PET-OMAD-S+D3(BJ) (machine-learned potential) run on Bi4Te4SeS [P2/m] finished: bulk elastic modulus = 44 GPa
SevenNet-l3i5 (machine-learned potential) run on Sn2Ni4SeS5 [#8] (remark: doubtful: it relaxed to a cell whose proportions differ from the given one's by over 8%) finished: bulk elastic modulus = 46 GPa
PBEsol run on L12 TaIr3 [Pm-3m] finished: bulk elastic modulus = 359 GPa
SevenNet-0 (machine-learned potential) run on Nb5Au [P-1] (remark: doubtful: it relaxed to a cell whose proportions differ from the given one's by over 8%) finished: bulk elastic modulus = 173 GPa
r2SCAN run on Mg3PdAu5Zn3 [#44] finished: bulk elastic modulus = 114 GPa
PBEsol run on Ru8SiGe7 [#146] finished: bulk elastic modulus = 200 GPa
MACE-MPA-0 (machine-learned potential) run on CuRe2Co3Si3 [#38] (remark: doubtful: it relaxed to a cell whose proportions differ from the given one's by over 8%) finished: bulk elastic modulus = 222 GPa
PBEsol run on CsLuTe2 [#194] finished: bulk elastic modulus = 30 GPa